BiLi₃ [#194], neutral point defect V_Bi, 24 atoms/cell by PBE0 (remark: doubtful) => calculated largest energy gap near the Fermi level 0.930 eV, total magnetic moment per cell 0.000 μB, maximum local spin moment 0.000 μB; vs experiment: undoped BiLi3 (Fm-3m): band gap = 0.7 eV (thermal gap)
rhombohedral Al4C3 [R-3m], (11-20) surface, 6.6 Å film by PBE+D3(BJ) => ionization potential 4.63 eV